| compound | symmetry | system | functional | result |
|---|---|---|---|---|
| GaSiSe | R-3m | (0001) surface | r²SCAN+D4 | surface energy 0.11 J/m^2 |
| Mg2Sb2Te5 | P-3m1, No. 164 | temperature: 900, bands: hse06, carriers: holes, doping: 19 | r²SCAN's bands fitted to HSE06's (with spin-orbit coupling) | band-gap energy of the bands employed, from HSE06 with spin-orbit coupling (SOC) 0.76 eV |
| Zn2ScAlO5 | P6_3/mmc, No. 194 | - | r2SCAN | shear modulus G 65 GPa; E 174 GPa |
| Ag2HgGeS4 | I-42m, No. 121 | temperature: 900, bands: hse06, carriers: holes, doping: 19 | strained cells' stresses (r²SCAN) | longitudinal elastic constant cl (input to AMSET) 82 GPa |
| PbSnGeSe3 | P3m1, No. 156 | - | HSE06 | calculated smallest direct band-gap energy Eg,dir 0.38 eV |
| Ti4P3S | P-6m2, No. 187 | - | PBEsol | bulk modulus B 145 GPa |
| InAl2Sb3 | P-4m2, No. 115 | - | r²SCAN+rVV10 | ΔHf -0.22 eV/atom |
| Cu3TaTe4 | I-4c2, No. 120 | (001) slab | r2SCAN | surface energy 0.05 J/m^2 |